{"compound": "α-cristobalite SiO2(101) with 4.9 single silanols per nm²", "system": "band of the bend of OH bonded to Si (mixed with the Si-O stretch of OH bonded to Si; motion of the slab's own bonds; 3 modes per cell) at the reacting site before the step O-H* + Hf(OiPr)4 → O-Hf(OiPr)3* + iPrOH, 1.6 nm² cell", "method": "DFT (PBEsol)", "remark": "such values missed their lab check in r2SCAN+rVV10", "intensity-weighted ⟨ν̃_harm⟩ [cm-1]": 992}